Simulation summary

At the rev-vdW-DF2 level, the SiF(CH<sub>3</sub>)<sub>3</sub>* fragmentation step giving SiF(CH<sub>3</sub>)<sub>2</sub>* + CH<sub>3</sub>* on an Pt(111) slab shows a Si-C bond length in the transition state (breaking bond) of 2.35 Å, a TS imaginary mode frequency with a frozen slab (absolute value) of 78 cm⁻¹, a q<sub>Bader</sub>(ads) at the TS of 0.46 e and an E<sub>ZPE</sub>(TS) − E<sub>ZPE</sub>(IS) of 0.00 eV. At the rev-vdW-DF2 level, the reaction Si(CH<sub>3</sub>)(CHCH<sub>2</sub>)* → SiCHCH<sub>2</sub>* + CH<sub>3</sub>* on Al/Cu-terminated θ-CuAl<sub>2</sub>(101) shows a Si-C bond length in the transition state (breaking bond) of 2.40 Å, a TS imaginary mode frequency with a frozen slab (absolute value) of 307 cm⁻¹, a q<sub>Bader</sub>(ads) at the TS of -2.37 e and an E<sub>ZPE</sub>(TS) − E<sub>ZPE</sub>(IS) of -0.05 eV.